First-principles data

formula & space group & system & method & remark & result \\
\hline
a-In–Ga–Zn–O with cation ratio In:Ga:Zn = 3:1:1 & - & O atom (bonded to 3 In and 1 Zn; 3.96 Å from the defect) at an O vacancy with one H 3.9 Å away (charge +1; as H on metal; the missing O was bonded to 1 In and 3 Zn; the metals nearest to the vacant site are Zn at 2.0 Å, Zn at 2.1 Å, Zn at 2.4 Å, In at 2.5 Å and In at 3.0 Å) & r2SCAN meta-GGA & not checked against measurements; a learned potential made the glass; without the cell's charged background, about 0.2 eV higher per unit of positive charge; with the core hole its sign may differ & initial-state O 1s binding-energy shift (relative to its element's mean in the defect-free film) 0.28 eV; initial-state O 1s binding-energy shift (relative to the same atom without the defect) 0.07 eV \\
CH3CH2I* → CH2CH2I* + H* on Ru(0001) with 1.3 hfac ligands per nm² preadsorbed & - & 1.59 nm² cell, hfac: hexafluoroacetylacetonate & optB88-vdW//rev-vdW-DF2 & the same calculation in rev-vdW-DF2 missed its lab check on clean surfaces' barriers; any barrier to entering the layer is left out; a reactant or product has no intact minimum; further bonds break past the saddle & energy of the transition state relative to the gas-phase reactant -1.50 eV \\
Al(C2H5)3I(ads) → Al(C2H5)2I(ads) + C2H5(ads) on mixed-terminated (Al/Sc) Al3Sc(111) & - & - & rev-vdW-DF2 & this method missed its lab check; the barrier may be far too high, as the top wasn't joined to the reactant; no saddle, as the path falls straight to the products & energy of the proposed path's top above the adsorbed reactant 0.47 eV \\
Rh (rhodium metal) & Fm-3m, No. 225 & random distribution of Sn on the Rh sublattice, 12.0 defects per 100 lattice sites & GGA-PBEsol & - & density of states at the Fermi level 1.2 states/(eV atom) \\